At the PBEsol ΔSCF on r2SCAN+rVV10 geometries level, a Nb atom (bonded to 5 O, and to O of the surface) of intact adsorbed Nb(OEt)5 on hydroxylated α-cristobalite SiO2(101) (single silanols, 4.9 OH/nm²) (θ = 0.61 nm⁻²) (remark: not checked against measurements; less sure for a transition metal in a compound) shows a core-level Nb 3d5/2 binding-energy shift (relative to Nb bonded to 5 O in gaseous Nb(OEt)5) of 0.02 eV.